First-principles data

ScSbSeTe$_{2}$ (No. 160), neutral point defect Te$_{i}$, supercell size: 35 atoms, reference: pure elements | LDA (remark: doubtful: it includes the strain energy of another functional's geometry) | defect formation energy: 2.20 eV
γ-brass Co$_{2}$Zn$_{11}$, neutral point defect V$_{Zn}$ (site 2 of 3), supercell size: 26 atoms, chemical potential limit: Zn-rich | MACE-MPA-0 (machine-learned potential) | defect formation energy: 0.45 eV
YScSi$_{2}$O$_{7}$ (No. 5), neutral point defect V$_{O}$ (site 1 of 4), supercell size: 33 atoms, reference: pure elements | MACE-MPA-0+D3(BJ) (machine-learned potential) | defect formation energy: 6.48 eV
Zn$_{3}$S$_{2}$Se (No. 156), neutral point defect V$_{Se}$ (site 1 of 2), supercell size: 36 atoms, reference: pure elements | PBEsol+D3 (remark: doubtful: it includes the strain energy of another functional's geometry) | defect formation energy: 3.71 eV